First-principles data

Pd2AuSnSb in P3m1, #156, Al at the Sn position, 1 of 6 replaced by r2SCAN+rVV10+SOC → density of electronic states g(E) within roughly 0.4 eV on either side of the Fermi level 0.360 states/eV per atom
Ti2IrRhCo2Al2 in P-4m2, Fe substituting for Co (site 1 of 2), 1 in 8 by DFT-HSE06 → density of electronic states g(E) within roughly 0.4 eV on either side of the Fermi level 0.213 states/eV per atom, spin polarization P close to the Fermi level 97.85 %, total spin moment m_s of the cell 7 μ_B, largest atomic spin magnetic moment 1.607 μ_B
CrNiN2 in I-42d, neutral Cr vacancy, 32-atom cell by DFT-PBEsol → density of electronic states g(E) within roughly 0.4 eV on either side of the Fermi level 0.632 states/eV per atom, total spin moment m_s of the cell 0.000 μ_B, largest atomic spin magnetic moment 0.000 μ_B
MoNiCu in P-6m2, #187, neutral Mo-on-Cu antisite defect, supercell size: 36 atoms by DFT-r2SCAN → density of electronic states g(E) within roughly 0.4 eV on either side of the Fermi level 0.550 states/eV per atom
In3Ga3AsSb5 in Cm, #8 by DFT-r2SCAN → density of electronic states g(E) within roughly 0.4 eV on either side of the Fermi level 0.054 states/eV per atom
Ca4La4Ag16Si15Ge in I4mm, #107 by DFT-PBEsol → density of electronic states g(E) within roughly 0.4 eV on either side of the Fermi level 0.277 states/eV per atom
Ti3GaCN in P-3m1, #164 by DFT (LDA) → density of electronic states g(E) within roughly 0.4 eV on either side of the Fermi level 0.409 states/eV per atom
Co3Ir3Cu2Al6 in Pm, #6 by DFT-HSE06 → density of electronic states g(E) within roughly 0.4 eV on either side of the Fermi level 0.288 states/eV per atom, spin polarization P close to the Fermi level -8.71 %, largest atomic spin magnetic moment 2.270 μ_B
Ta3WS7Se in Cm by rev-vdW-DF2 → density of electronic states g(E) within roughly 0.4 eV on either side of the Fermi level 0.505 states/eV per atom
CsCl-type cobalt aluminide by DFT-PBEsol → density of electronic states g(E) within roughly 0.4 eV on either side of the Fermi level 0.498 states/eV per atom
Ca5Ir3O12 in P-62m, #189, Na at the Ir position, 1 of 6 replaced by SCAN → density of electronic states g(E) within roughly 0.4 eV on either side of the Fermi level 0.544 states/eV per atom
Pt4Se5STe2 in P1, #1 by rVV10 → density of electronic states g(E) within roughly 0.4 eV on either side of the Fermi level 0.320 states/eV per atom, mixing energy relative to Pt2Se3Te and Pt2S3Te in the Cm structure 5.567 meV/atom
Sc3S4 in Cmmm, #65, P at the S position (4-fold site), dopant: P, 12.5% by LAK → density of electronic states g(E) within roughly 0.4 eV on either side of the Fermi level 0.183 states/eV per atom
Sr2Mg5Si3 in P4mm, #99 by HSE12 → density of electronic states g(E) within roughly 0.4 eV on either side of the Fermi level 0.185 states/eV per atom
Te3As4 in C2/m, neutral As vacancy (site 3 of 4), 42-atom cell by rev-vdW-DF2 → density of electronic states g(E) within roughly 0.4 eV on either side of the Fermi level 0.292 states/eV per atom
Mg2CuAl in P4mm, #99 by rMS-RPBEl → density of electronic states g(E) within roughly 0.4 eV on either side of the Fermi level 0.344 states/eV per atom
Ti2WAl in Fm-3m, neutral Al-on-W antisite, 32-atom cell by TM → density of electronic states g(E) within roughly 0.4 eV on either side of the Fermi level 0.589 states/eV per atom
YPd5Ga in P4/mmm by DFT-HSE06 → density of electronic states g(E) within roughly 0.4 eV on either side of the Fermi level 0.241 states/eV per atom
Y2Co3Ge in R-3m, #166 by DFT-HSE06 (remark: doubtful: the cells may be in different spin or electronic states, so their differences needn't come from the stated change) → density of electronic states g(E) within roughly 0.4 eV on either side of the Fermi level 0.561 states/eV per atom
Hf2NiSi3 in Fmmm, neutral Si-on-Ni antisite, 36-atom cell by HISS → density of electronic states g(E) within roughly 0.4 eV on either side of the Fermi level 0.246 states/eV per atom
TlCuF3 in I4/mcm, neutral Cu vacancy, 30-atom cell by optB88-vdW (remark: doubtful: the average over energy may be far from the value at the Fermi level itself, and can even change the other way) → density of electronic states g(E) within roughly 0.4 eV on either side of the Fermi level 0.314 states/eV per atom
Ge7Si5C4 in P1, B substituting for C (site 1 of 4), 1 in 8 by DFT-HSE06 → density of electronic states g(E) within roughly 0.4 eV on either side of the Fermi level 0.065 states/eV per atom
Ba5Ag2Sn in Fmmm, #69 by SOGGA11 → density of electronic states g(E) within roughly 0.4 eV on either side of the Fermi level 0.932 states/eV per atom
TaMoSe3Te in Pmm2, neutral Te vacancy, 24-atom cell by rVV10 (remark: doubtful: the cells may differ in a second way, such as a distortion that only some of them made, so their differences needn't come from the stated change) → density of electronic states g(E) within roughly 0.4 eV on either side of the Fermi level 0.537 states/eV per atom
Pd8Cu3 in C2/m by MS-PBEl → density of electronic states g(E) within roughly 0.4 eV on either side of the Fermi level 1.168 states/eV per atom
VZn3Ga3 in R-3m, #166, Ni at the Zn position, 1 of 12 replaced by BLYP → density of electronic states g(E) within roughly 0.4 eV on either side of the Fermi level 0.279 states/eV per atom
Nb2AuC in R-3m, #166, Cu at the Au position, 1 of 7 replaced by DFT-PBEsol → density of electronic states g(E) within roughly 0.4 eV on either side of the Fermi level 0.509 states/eV per atom
AuCu2Zn in P4/mmm, #123, neutral vacant Cu site, supercell size: 32 atoms by DFT-PBEsol → density of electronic states g(E) within roughly 0.4 eV on either side of the Fermi level 0.302 states/eV per atom
ScCu4P2 in P4_2/mnm, #136 by optPBE-vdW → density of electronic states g(E) within roughly 0.4 eV on either side of the Fermi level 0.263 states/eV per atom
PdAl in P213, Ru substituting for Pd, 1 in 16 by WC → density of electronic states g(E) within roughly 0.4 eV on either side of the Fermi level 0.346 states/eV per atom
WFeIr6 in P4/mmm, #123, Au at the Ir position (site 2 of 2), 1 of 24 replaced by DFT-PBEsol → density of electronic states g(E) within roughly 0.4 eV on either side of the Fermi level 0.692 states/eV per atom, total spin moment m_s of the cell 0.000 μ_B, largest atomic spin magnetic moment 2.996 μ_B
SrMgCu2Si2 in P-3m1 by DFT-PBEsol → density of electronic states g(E) within roughly 0.4 eV on either side of the Fermi level 0.394 states/eV per atom